Within r2SCAN + Landauer transport, 15 atomic planes of Ta-terminated cubic (rock-salt) TaN(111) sandwiched between two fcc Rh(111) electrodes (bottom-to-top order, 4:3:4 commensurate interface supercell (surface cells per layer), max. strain 0.1%, layer-to-layer twist of close-packed rows 30°, then 30°, top electrode twinned with respect to the bottom one) (remark: this method missed its lab check on sharp joins of pure metals; an idealized interface; it has moments that may be an artifact; a lower structure may exist) is found to have a specific resistance of 1.86 fΩ m², a mean electron reflection probability of 80.4 % and a Landauer conductance per area of 0.4334 ×10¹⁵ S/m².
the Σ5 (740)/(810)[001] asymmetric tilt grain boundary in fcc Rh was studied in LAK + Landauer transport (remark: the same calculation in r2SCAN missed its lab check), where its specific resistance equals 0.434 fΩ m², its mean electron reflection probability (incident from the (740) grain) equals 50.6 %, its mean electron reflection probability (incident from the (810) grain) equals 51.1 % and its Landauer conductance per area equals 1.172 ×10¹⁵ S/m².
Within PBEsol + Landauer transport, the Σ65 (740)[001] symmetric tilt grain boundary in fcc Cu (remark: the same calculation in r2SCAN missed its lab check) is found to have a specific resistance of 0.132 fΩ m², a mean electron reflection probability of 13.3 % and a Landauer conductance per area of 1.008 ×10¹⁵ S/m².
Within r2SCAN + Landauer transport, the Σ13 (510)[001] symmetric tilt grain boundary in CsCl-type RuAl (remark: this method missed its lab check on pure metals' clean boundaries) is found to have a specific resistance of 0.642 fΩ m², a mean electron reflection probability of 45.1 % and a Landauer conductance per area of 0.7028 ×10¹⁵ S/m².
the asymmetric 33.6° grain boundary (-2 -13 5)/(-3 -3 2) (Σ33) in bcc Mo was studied in r2SCAN + Landauer transport (remark: this method missed its lab check), where its specific resistance equals 0.838 fΩ m², its mean electron reflection probability (incident from the (-2 -13 5) grain) equals 50.8 %, its mean electron reflection probability (incident from the (-3 -3 2) grain) equals 50.1 % and its Landauer conductance per area equals 0.6017 ×10¹⁵ S/m².
Within r2SCAN + Landauer transport, the bcc Mo(110) / 3 atomic planes of O-terminated monoclinic MoO2(010) / bcc Mo(110) junction (layers named in order from the bottom, domain matching 12:3:12 in surface cells, strain within 2.8%, close-packed rows offset in azimuth by 12° then 12° relative to the preceding layer) (remark: this method missed its lab check on sharp joins of pure metals; an idealized interface; a layer is distorted or partly rebuilt; a lower structure may exist) is found to have a specific resistance of 1.18 fΩ m², a mean electron reflection probability of 58.1 % and a Landauer conductance per area of 0.4910 ×10¹⁵ S/m².
Within LAK + Landauer transport, the asymmetric 44.4° grain boundary (1 -11 5)/(-1 -1 1) (Σ21) in fluorite CoSi2 (remark: the same calculation in r2SCAN missed its lab check on pure metals' clean boundaries; a form of nearly equal energy has another resistance) is found to have a specific resistance of 3.62 fΩ m², a mean electron reflection probability (incident from the (1 -11 5) grain) of 74.1 %, a mean electron reflection probability (incident from the (-1 -1 1) grain) of 74.9 % and a Landauer conductance per area of 0.2057 ×10¹⁵ S/m².
the CsCl-type IrAl(110) / 7.9 C atoms per nm² / CsCl-type IrAl(110) junction (listed from the bottom up, close-packed rows parallel) was studied in LAK + Landauer transport (remark: the same calculation in r2SCAN missed its lab check on sharp joins of pure metals; an idealized interface; a lower structure may exist), where its specific resistance equals 7.50 fΩ m², its mean electron reflection probability equals 67.9 % and its Landauer conductance per area equals 0.09055 ×10¹⁵ S/m².
Within r2SCAN + Landauer transport, the fcc-Ir Σ5 [001]/(210) STGB (remark: this method missed its lab check; may not be converged) is found to have a specific resistance of 0.458 fΩ m², a mean electron reflection probability of 48.4 % and a Landauer conductance per area of 1.058 ×10¹⁵ S/m².
Within PBEsol + Landauer transport, the Σ57 (871)[-111] symmetric tilt grain boundary in bcc W (remark: the same calculation in r2SCAN missed its lab check) is found to have a specific resistance of 0.932 fΩ m², a mean electron reflection probability of 45.4 % and a Landauer conductance per area of 0.4874 ×10¹⁵ S/m².
the asymmetric 35.4° grain boundary (1 -4 1)/(-11 -4 5) (Σ27) in L12 Al3Sc was studied in LAK + Landauer transport (remark: the same calculation in r2SCAN missed its lab check on pure metals' clean boundaries), where its specific resistance equals 1.78 fΩ m², its mean electron reflection probability (incident from the (1 -4 1) grain) equals 51.0 %, its mean electron reflection probability (incident from the (-11 -4 5) grain) equals 49.8 % and its Landauer conductance per area equals 0.2826 ×10¹⁵ S/m².
Within PBEsol + Landauer transport, the Σ51 (772)[1-10] symmetric tilt grain boundary in bcc Ta (remark: the same calculation in r2SCAN missed its lab check; may depend on the cell's size) is found to have a specific resistance of 0.750 fΩ m², a mean electron reflection probability of 56.9 % and a Landauer conductance per area of 0.7588 ×10¹⁵ S/m².
Within r2SCAN + Landauer transport, the interface between two Si-terminated fluorite NiSi2(111) slabs with 14.3 interfacial O atoms per nm² (stack order bottom → top, close-packed atomic rows parallel, both electrodes aligned) (remark: this method missed its lab check on sharp joins of pure metals; an idealized interface; a lower structure may exist) is found to have a specific resistance of 8.89 fΩ m², a mean electron reflection probability of 83.5 % and a Landauer conductance per area of 0.09396 ×10¹⁵ S/m².
the Σ29 (423)[11-2] symmetric tilt grain boundary in CsCl-type NiAl was studied in r2SCAN + Landauer transport (remark: this method missed its lab check on pure metals' clean boundaries), where its specific resistance equals 0.517 fΩ m², its mean electron reflection probability equals 35.4 % and its Landauer conductance per area equals 0.6843 ×10¹⁵ S/m².
Within PBEsol + Landauer transport, the bcc Mo(110) / 7.1 Cl atoms per nm² / bcc W(110) junction (bottom layer first, strain at most 0.3%, close-packed rows parallel) (remark: the same calculation in r2SCAN missed its lab check on sharp joins of pure metals; an idealized interface; a lower structure may exist) is found to have a specific resistance of 1.70 fΩ m², a mean electron reflection probability (incident from the lower Mo) of 68.7 %, a mean electron reflection probability (incident from the upper W) of 58.0 % and a Landauer conductance per area of 0.3727 ×10¹⁵ S/m².
Within LAK + Landauer transport, the (10-11)[1-210] symmetric tilt grain boundary in hcp Re (remark: the same calculation in r2SCAN missed its lab check) is found to have a specific resistance of 0.691 fΩ m², a mean electron reflection probability of 43.9 % and a Landauer conductance per area of 0.6344 ×10¹⁵ S/m².
the Σ51 (1 1 10)[1-10] symmetric tilt grain boundary in bcc Nb was studied in LAK + Landauer transport (remark: the same calculation in r2SCAN missed its lab check), where its specific resistance equals 0.558 fΩ m², its mean electron reflection probability equals 51.5 % and its Landauer conductance per area equals 0.9242 ×10¹⁵ S/m².
Within PBEsol + Landauer transport, the bcc Mo(110) / 7 atomic planes of hcp Ti(0001) / bcc Mo(110) junction (listed from the bottom up, matched at 15:14:15 surface cells, strained by up to 0.9%, close-packed rows parallel) (remark: the same calculation in r2SCAN missed its lab check on sharp joins of pure metals; an idealized interface) is found to have a specific resistance of 3.51 fΩ m², a mean electron reflection probability of 80.8 % and a Landauer conductance per area of 0.2300 ×10¹⁵ S/m².
the N-terminated rock-salt TiN(111) / MnP-type NiSi(010) junction (listed from the bottom up, matched at 15:4 surface cells, strained by up to 3%, each crystal's close-packed rows turned from the last one's by 6°) was studied in r2SCAN + Landauer transport (remark: this method missed its lab check on sharp joins of pure metals; an idealized interface), where its specific resistance equals 2.80 fΩ m², its mean electron reflection probability (incident from the lower TiN) equals 81.1 %, its mean electron reflection probability (incident from the upper NiSi) equals 57.2 % and its Landauer conductance per area equals 0.2472 ×10¹⁵ S/m².
Within LAK + Landauer transport, the (113)[1-10] symmetric tilt grain boundary in C11b WSi2 (remark: the same calculation in r2SCAN missed its lab check on pure metals' clean boundaries; sensitive to the cell, as the crystal has few channels) is found to have a specific resistance of 24.6 fΩ m², a mean electron reflection probability of 78.1 % and a Landauer conductance per area of 0.03179 ×10¹⁵ S/m².
the Σ19 (532)[-111] symmetric tilt grain boundary in fcc Au was studied in PBEsol with spin–orbit coupling + Landauer transport (remark: the same calculation in r2SCAN missed its lab check), where its specific resistance equals 0.305 fΩ m², its mean electron reflection probability equals 21.0 % and its Landauer conductance per area equals 0.6874 ×10¹⁵ S/m².
Within PBEsol + Landauer transport, the interface between bcc W(110) and fcc Cu(111) containing 7 nitrogen atoms per square nanometer (bottom-to-top order, 14:18 surface-cell match, maximum strain 1.3%, 6° twist between close-packed rows of successive crystals) (remark: the same calculation in r2SCAN missed its lab check on sharp joins of pure metals; an idealized interface; a lower structure may exist) is found to have a specific resistance of 1.59 fΩ m², a mean electron reflection probability (incident from the lower W) of 56.6 %, a mean electron reflection probability (incident from the upper Cu) of 65.6 % and a Landauer conductance per area of 0.3837 ×10¹⁵ S/m².
Within r2SCAN + Landauer transport, an asymmetric 85° grain boundary in hexagonal close-packed ruthenium with boundary planes (1 -1 0 1)/(-5 6 -1 -7) (remark: this method missed its lab check) is found to have a specific resistance of 0.634 fΩ m², a mean electron reflection probability (incident from the (1 -1 0 1) grain) of 50.7 %, a mean electron reflection probability (incident from the (-5 6 -1 -7) grain) of 51.6 % and a Landauer conductance per area of 0.8066 ×10¹⁵ S/m².
the Σ19 (532)[-111] symmetric tilt grain boundary in rock-salt TiN was studied in LAK + Landauer transport (remark: the same calculation in r2SCAN missed its lab check on pure metals' clean boundaries), where its specific resistance equals 1.28 fΩ m², its mean electron reflection probability equals 62.1 % and its Landauer conductance per area equals 0.4861 ×10¹⁵ S/m².
the hcp-Os(0001)/hcp-Ru(0001) interface (bottom layer first, strain at most 0.6%, close-packed rows parallel) was studied in PBEsol + Landauer transport (remark: the same calculation in r2SCAN missed its lab check; an idealized interface), where its specific resistance equals 0.0742 fΩ m², its mean electron reflection probability (incident from the lower Os) equals 3.97 %, its mean electron reflection probability (incident from the upper Ru) equals 16.4 % and its Landauer conductance per area equals 1.375 ×10¹⁵ S/m².
Within PBEsol + Landauer transport, the Σ43 (335)[1-10] symmetric tilt grain boundary in rock-salt ZrN (remark: the same calculation in r2SCAN missed its lab check on pure metals' clean boundaries) is found to have a specific resistance of 1.30 fΩ m², a mean electron reflection probability of 60.0 % and a Landauer conductance per area of 0.4616 ×10¹⁵ S/m².
Within PBEsol + Landauer transport, the twin boundary on (011) in C54 TiSi2 (with a the shortest axis and c the longest) (remark: the same calculation in r2SCAN missed its lab check on pure metals' clean boundaries) is found to have a specific resistance of 0.779 fΩ m², a mean electron reflection probability of 32.3 % and a Landauer conductance per area of 0.4142 ×10¹⁵ S/m².
the Cu (fcc)/Al3Ir (P63/mmc) interface in the (111)/(11-20) orientation (bottom-up layer order, 21:2 surface-cell ratio, up to 2.6% applied strain, close-packed rows parallel) was studied in PBEsol with spin–orbit coupling + Landauer transport (remark: the same calculation in r2SCAN missed its lab check on sharp joins of pure metals; an idealized interface), where its specific resistance equals 3.62 fΩ m², its mean electron reflection probability (incident from the lower Cu) equals 84.6 %, its mean electron reflection probability (incident from the upper Al3Ir) equals 40.2 % and its Landauer conductance per area equals 0.1721 ×10¹⁵ S/m².
Within LAK + Landauer transport, 11 atomic planes of N-terminated cubic (rock-salt) TiN(111) sandwiched between two fcc Cu(111) electrodes (written from the bottom layer up, lattice-matched with 13:9:13 surface cells, strains up to 1%, close-packed rows misoriented by 14° at the lower interface and 14° at the upper, upper lead in the same crystal orientation as the lower) (remark: the same calculation in r2SCAN missed its lab check on sharp joins of pure metals; an idealized interface) is found to have a specific resistance of 2.96 fΩ m², a mean electron reflection probability of 76.7 % and a Landauer conductance per area of 0.2591 ×10¹⁵ S/m².
Within PBEsol + Landauer transport, the Σ83 (735)[11-2] symmetric tilt grain boundary in rock-salt TiC (remark: the same calculation in r2SCAN missed its lab check on pure metals' clean boundaries) is found to have a specific resistance of 16.5 fΩ m², a mean electron reflection probability of 84.3 % and a Landauer conductance per area of 0.05097 ×10¹⁵ S/m².
the (30-34) twin boundary in WC-type WC was studied in PBEsol with spin–orbit coupling + Landauer transport (remark: the same calculation in r2SCAN missed its lab check on pure metals' clean boundaries; a lower structure may exist), where its specific resistance equals 6.57 fΩ m², its mean electron reflection probability equals 64.1 % and its Landauer conductance per area equals 0.09749 ×10¹⁵ S/m².
Within r2SCAN + Landauer transport, the Σ65 (740)[001] symmetric tilt grain boundary in fcc Al (remark: this method missed its lab check) is found to have a specific resistance of 0.403 fΩ m², a mean electron reflection probability of 36.0 % and a Landauer conductance per area of 0.8944 ×10¹⁵ S/m².